amorphous SiO2 with 4.1 OH per nm², reaction Mo(CO)6 → Mo(CO)5* + CO at a full inhibitor layer of octylphosphonic acid (bound by OctPO3H2 + OH* → PC8H18O3* + H2O; 4.1 per nm²), 1.45 nm² cell, gas at 10 Pa | transition-state theory on ωB97M-V//r2SCAN+rVV10 (remark: not checked against measurements; from a constrained structure, not a true saddle; one patch of a glass that a learned potential made; the slab has a lower form; with estimated vibrations) | log k (base 10, k in s⁻¹) for the surface reaction from the adsorbed state at 250 °C: -45.1